Simulation summary

## MgZn2F6(110) surface (P42/mnm, tetragonal), outermost layer 3 F, subsurface Mg2Zn4F6, from the bulk band edges
HSE06 hybrid DFT results
E_vac − E_VBM: 10.5 eV

## BaSr2GaO4F (I4/mcm), Ga vacancy
r²SCAN with HSE06 band edges results
E(−1/0) - E_VBM: 1.84 eV
E_CBM - E(−1/0): 3.89 eV
E(−3/−2) - E_VBM: 2.67 eV
E_CBM - E(−3/−2): 3.07 eV

## FeF4 (P21/c)
r²SCAN+U+rVV10 results
exfoliation energy: 14.5 meV/Å²
E_exf: 37 meV/atom
ionization potential (IP) of the isolated layer: 10.48 eV
depth of the monolayer conduction band minimum below the vacuum level: 8.71 eV

## C12H8Cl2FeN4(010) surface (P21/c, monoclinic), outermost layer Cl, subsurface Fe, from the bulk band edges
HSE06 hybrid DFT results
EA: 4.7 eV